Simulation summary

Q: What does AM05 give for L12 Pd<sub>3</sub>Fe (311) (film 5.8 angstroms in thickness) (remark: doubtful)?
A: The degree of spin polarisation around E<sub>F</sub> is -50.49 %.

Q: What does DFT-r2SCAN give for the (110) surface of HfV2O6 (C2/m) (9.7 Å film)?
A: The conduction band minimum below the vacuum level is 4.4 eV.

Q: What does DFT-r2SCAN give for V<sub>Lu</sub><sup>0</sup> in cubic Lu<sub>2</sub>CaO<sub>4</sub> (Fd-3m) (28-atom host supercell, chemical potentials taken from the elemental phases)?
A: The energy of formation is 13.7 eV.

Q: What does PET-OMat-S (machine-learned potential) give for V<sub>Pd</sub><sup>0</sup> in tetragonal In<sub>2</sub>Pd (I4/mcm) (24-atom simulation cell, Pd-rich chemical potentials)?
A: The energy of formation is 1.3 eV.